First-principles data

## CdSiN$_{2}$ (space group Pna2$_{1}$, no. 33)
Boltzmann equation in r²SCAN results
wave-like tunneling fraction of the lattice thermal conductivity at 300 K calculated with r2SCAN: 1.03 %
r2SCAN Boltzmann-transport lattice thermal conductivity anisotropy (highest/lowest direction) at 300 K: 1.19
lattice thermal conductivity along the least conductive direction at 300 K (BTE, r2SCAN): 23.93 W/(m·K)
mode-averaged phonon linewidth normalized by frequency at 300 K with the r2SCAN meta-GGA: 0.9 %
isotropic average of the lattice thermal conductivity tensor at 300 K (Boltzmann transport, r2SCAN meta-GGA): 26.49 W/(m·K)

## Co$_{4}$H (space group P-3m1, no. 164)
r²SCAN+DMFT at 600 K with a fixed double counting, paramagnetic, from the conductivity under 0.5 eV results
ħω_p (DMFT, σ(ω) integrated from 0 to 0.5 eV): 5.91 eV

## MoGeSi (space group P4/nmm), (001) surface
r2SCAN meta-GGA results
work function: 4.6 eV

## Ca3Cu4Zn4 (space group I-43m), (321) surface
r2SCAN meta-GGA results
E$_{surf}$: 1.1 J/m^2

## wurtzite-derived Zn$_{3}$MoN$_{4}$, (010) surface
r²SCAN+rVV10 results
E$_{surf}$: 1.2 J/m^2

## Sc$_{5}$N$_{4}$ (space group C2/m, no. 12)
r2SCAN meta-GGA results
E$_{form}$: -2.0 eV/atom

## arsenopyrite-type RhP2 (space group P21/c)
HSE06 with spin-orbit coupling where it matters, averaged at 300 K results
direction-averaged hole mass from HSE06: 0.36 m₀

## CaNiP2O7 (space group P-1), temperature: 300
Boltzmann equation in PBEsol results
mean relative phonon linewidth at 300 K (BTE, PBEsol): 3.70 %
interband tunnelling share of κ$_{lat}$ at 300 K (Boltzmann equation, PBEsol functional): 27.04 %

## CuTi$_{2}$O$_{2}$(PO$_{4}$)$_{2}$ (space group P2$_{1}$/c, no. 14)
r²SCANh results
E$_{form}$: -2.6 eV/atom

## pyroxene-type BiGaO$_{3}$
HSE06 hybrid DFT results
E$_{form}$: -1.5 eV/atom

## NaMnF4 (space group P21/c)
HSE06 hybrid DFT results
calculated smallest direct gap: 4.20 eV
density: 3.24 g cm⁻³
decomposition energy ΔE$_{d}$ (compound minus competing phases): -25 meV per atom

## Au$_{3}$SnAs$_{7}$ (space group P2$_{1}$/m, no. 11)
r2SCAN meta-GGA results
net magnetization: 0.0 Bohr magnetons per atom